Q: What does r2SCAN meta-GGA give for melt-quenched amorphous La19Al9.1Zr7.6Hf2.3O62 (remark: a learned potential made the glass)?
A: The DC dielectric constant is 20.2.

Task: estimate the r2SCAN meta-GGA result for melt-quenched amorphous In23.4Zn9.2W5.8O61.6 (remark: a learned potential made the glass).
Answer: DC dielectric constant 17.3